Simulation summary

Task: estimate the r²SCAN+rVV10 shifted to the HSE06 gap result for CdCs4P2 (R-3m, no. 166).
Answer: ordinary refractive index at 589 nm 2.60 and refractive index for 589 nm light polarised parallel to the c-axis 3.23

Task: estimate the r²SCAN shifted to the HSE06 gap with spin–orbit coupling result for ULi2S4 (Imma, no. 74).
Answer: refractive index at 589 nm for light polarized along a 2.59, n (E ∥ b, λ = 589 nm) 3.32 and refractive index for 589 nm light polarised parallel to the c-axis 3.01

Task: estimate the r²SCAN shifted to the HSE06 gap result for ScYLi2S4 (P2/m, no. 10).
Answer: RI (589 nm, ⊥ bc plane) 2.42, refractive index for 589 nm light polarised parallel to the c-axis 2.57 and n (E ∥ b, λ = 589 nm) 2.57

Q: What does r²SCAN shifted to the HSE06 gap give for CsKPbF6 (P312)?
A: The ordinary refractive index at 589 nm is 1.43 and the refractive index for 589 nm light polarised parallel to the c-axis is 1.42.

Q: What does r²SCAN shifted to the HSE06 gap with spin–orbit coupling give for Na2Fr3F5 (I4/mmm, no. 139)?
A: The ordinary refractive index at 589 nm is 1.55 and the refractive index for 589 nm light polarised parallel to the c-axis is 1.56.

Task: estimate the r²SCAN+rVV10 shifted to the HSE06 gap result for DyCaKCl6 (P-31c, no. 163).
Answer: ordinary refractive index at 589 nm 1.67 and refractive index for 589 nm light polarised parallel to the c-axis 1.65

Q: What does r²SCAN+U shifted to the HSE06 gap give for MnNa4SbO6 (P1, no. 1)?
A: The n (λ = 589 nm, E at 41° to c) is 1.76, the n (λ = 589 nm, E at 54° to c) is 1.87 and the RI at 589 nm (vibration direction 27° from b) is 1.95.

Task: estimate the r²SCAN+rVV10 shifted to the HSE06 gap result for PaS4I (P21/m).
Answer: n (λ = 589 nm, E at 21° to c) 2.59, n (E ∥ b, λ = 589 nm) 2.80 and 589 nm refractive index along an indicatrix axis inclined at 49° to a 3.23

Task: estimate the r²SCAN+rVV10 shifted to the HSE06 gap result for VRb2Se2S (C2/m, no. 12).
Answer: n (E ∥ b, λ = 589 nm) 2.06, 589 nm refractive index along an indicatrix axis inclined at 8° to a 2.40 and refractive index at 589 nm nearly normal to the ab plane 2.58

Q: What does r²SCAN+rVV10 shifted to the HSE06 gap give for ScCuBaSe3 (P21/m, no. 11)?
A: The 589 nm refractive index along an indicatrix axis inclined at 24° to a is 2.80, the n (E ∥ b, λ = 589 nm) is 2.97 and the n (λ = 589 nm, E at 42° to c) is 3.14.

Task: estimate the r²SCAN+U shifted to the HSE06 gap result for Fe10O11 (P-1, no. 2).
Answer: n (λ = 589 nm, E at 36° to c) 2.18, 589 nm refractive index along an indicatrix axis inclined at 18° to a 2.41 and RI at 589 nm (vibration direction 56° from b) 2.46

Q: What does r²SCAN+U shifted to the HSE06 gap give for KCe(SO4)2·H2O (P21/c)?
A: The n (E ∥ b, λ = 589 nm) is 1.55, the n (λ = 589 nm, E at 47° to c) is 1.57 and the 589 nm refractive index along an indicatrix axis inclined at 19° to a is 1.58.
Experimentally, it has a refractive index of 1.606 (single crystal, at 591 nm, greatest principal value, 298 K).